Simulation summary

[r²SCAN] TaNbB4 (Immm): volume-specific absorption cross-section σ_abs/V of a small sphere in H₂O (400–700 nm) = 19 μm²/μm³, volume-specific absorption cross-section σ_abs/V of a small sphere in H₂O (700–1350 nm) = 2.5 μm²/μm³
[r2SCAN+rVV10] AgPd₄Te₈ (F4̄3m, cubic): λ at the reflectance dip = 620 nm, reflectance at the local minimum of the reflection spectrum = 49 %